DFT results

- surface reaction BF(ads) → B(ads) + F(ads) on Rh(211): harmonic transition-state theory on r2SCAN+rVV10//rev-vdW-DF2 (remark: the same calculation in rev-vdW-DF2 missed its lab check on barriers; the slab's lower magnetic state isn't used) log10 of the forward rate constant in s⁻¹ (200 °C) -4.1, log10 of the forward rate constant in s⁻¹ (300 °C) -1.2, log10 of the forward rate constant in s⁻¹ (400 °C) 0.9, log10 of the backward rate constant in s⁻¹ (300 °C, per site at unit coverages) 4.7
- bare W(110), reaction HfCp2Me2 → Hf(C5H5)2Me* + Me* (HfCp2Me2 = bis(cyclopentadienyl)dimethylhafnium) at a full inhibitor layer of acetic acid (bound by AcOH → C2H3O2* + ½ H2; 7.4 per nm²), less one molecule per cell,, 1.48 nm² cell: rev-vdW-DF2//r2SCAN+rVV10 (remark: not checked against measurements; from a constrained structure, not a true saddle; the inhibitors move aside, over an unknown barrier) transition-state energy (relative to the separated reactants) 5.23 eV, activation barrier (from the adsorbed state) 5.63 eV, shift of the transition-state energy by the inhibitor (inhibited less uninhibited surface, each at its best site) 7.11 eV
- reaction Al(CH3CH(CH2)CH3)3* → Al(CH3CH(CH2)CH3)2* + CH3CH(CH2)CH3* on Al-terminated θ-CuAl2(001) precovered with 1.6 CH3CH(CH2)CH3 per nm², in-plane cell area 1.83 nm²: harmonic transition-state theory on RPBE//rev-vdW-DF2 (remark: the layer rearranges into a lower form than its reference; an adsorbed state may be short-lived; it may split as it lands; counts from the reactant's rearranged layer; the top may be too high, as its layer is in a higher form than the reactant's; no saddle, as the path falls straight to the products; may be too fast, as any rise to the separated fragments isn't counted; the reactant is unbound in this method, so this means little) log10 of the forward rate constant in s⁻¹ (200 °C) 7.6, log10 of the forward rate constant in s⁻¹ (300 °C) 8.4, log10 of the forward rate constant in s⁻¹ (400 °C) 8.9
- β-Si3N4(0001) surface terminated with 6.0 OH nm⁻² and 6.0 NH nm⁻², RuO4 adsorbed, A = 1.50 nm² per cell: transition-state theory on r2SCAN+rVV10 (remark: not checked against measurements; the slab has a lower form) Arrhenius activation energy of molecular desorption (250 °C) 0.38 eV, log10 of the prefactor of molecular desorption in s⁻¹ (250 °C) 15.4, log10 of the rate constant of molecular desorption in s⁻¹ (150 °C) 10.8, log10 of the rate constant of molecular desorption in s⁻¹ (250 °C) 11.7, log10 of the rate constant of molecular desorption in s⁻¹ (350 °C) 12.3, log10 of the rate constant of molecular desorption in s⁻¹ (450 °C) 12.7